Computed values

r²SCAN gives Ba4Lu6O13 (barium lutetium oxide) [Iba2] a formation enthalpy of -3.45 eV per atom.
r²SCAN gives La3AlTe6 [Cmc21] a formation enthalpy of -1.54 eV per atom.
r2SCAN+rVV10 gives ullmannite-type IrSbS a formation enthalpy of -0.60 eV per atom.
r²SCAN predicts that Hf5C4O [C2/m] has a formation enthalpy of -1.49 eV per atom.
r2SCAN+rVV10 predicts that the Ta-W compound Ta5W [C2/m] has a formation enthalpy of -0.04 eV per atom.
r2SCAN+rVV10 predicts that La4Cu3Sb8 (lanthanum copper antimonide) [I-42m] has a formation enthalpy of -0.89 eV per atom.
r²SCAN predicts that LaFeSi2 (lanthanum iron silicide) [Cmcm] has a formation enthalpy of -0.58 eV per atom.
vdW-DF-cx gives Hf8GeTe7Se32 [C2/m] a formation enthalpy of -0.65 eV per atom.